DFT results

compound, symmetry, functional, result
K3LaU2Se6, C2/m, r2SCAN+rVV10 shifted to the HSE06 gap, long-wavelength refractive index 2.52; optical dielectric constant 6.33; refractive index n (λ = 589 nm) 2.06; birefringence in the long-wavelength limit 0.521; Δn(589 nm) 0.296; photon energy hν at the 1 per micron onset of direct absorption 1.26 eV
Ca3(AsO4)2 (calcium arsenate), #12, r2SCAN shifted to the HSE06 gap, long-wavelength refractive index 1.73; optical dielectric constant 2.98; refractive index n (λ = 589 nm) 1.75; birefringence in the long-wavelength limit 0.050; Δn(589 nm) 0.052; Abbe's number 54